Simulation summary

* wurtzite AlN [P63mc], O on N's site next to S on N's site, charge +1, spin 1/2, about C1 symmetry, nucleus: Al with 2 N at 1.86 to 1.87 Å, 1 O at 1.97 Å and 1 S at 2.28 Å, with the most spin: HSE06 (remark: this charge is never the stable one; the isotropic part lacks core polarization) smallest-magnitude principal value of the ²⁷Al hyperfine tensor 381 MHz, ²⁷Al principal hyperfine constant A_ii (middle in magnitude) 382 MHz, ²⁷Al principal hyperfine constant A_ii (largest in magnitude) 473 MHz
* a Si dangling bond (backed by two Si and one O) near the interface of SiO2 on Si(001), 1.2 Å into the Si from interface 1, total charge 0, reaction: Si• + NH3 → Si-NH2 + H: RPBE + transition-state theory with a kT/h prefactor (remark: one path at one site in one model; the bonds that change differ from those named; the released atom ends up bonded, not free; only one step of a longer route, starting from an intermediate; the products have a lower arrangement; not checked against measurements) log10 of the ZPE-corrected reverse rate constant in s⁻¹ at 125 °C 10.9, log10 of the ZPE-corrected reverse rate constant in s⁻¹ at 400 °C 11.9
* ordered Ga0.75Al0.25P [P-43m, cubic], Ta(Al) defect, ordered phase of the alloy: r2SCAN with HSE06 band edges (remark: spin-orbit coupling matters here, and is left out; less sure for a partly filled d or f shell; a charge may not be stable) acceptor ionization energy (0/-) 2.22 eV, (0/-) CTL below the CBM 0.07 eV
* the gas-phase ligand exchange ReF6 + AlCl3 → ReClF5 + AlCl2F: PBE0-D3(BJ)//ωB97X-D3(BJ) (remark: not checked against measurements; strong spin-orbit coupling is left out) enthalpy of TS 2 of 2 at 298 K relative to the separated reactants, doublet surface -13.9 kJ/mol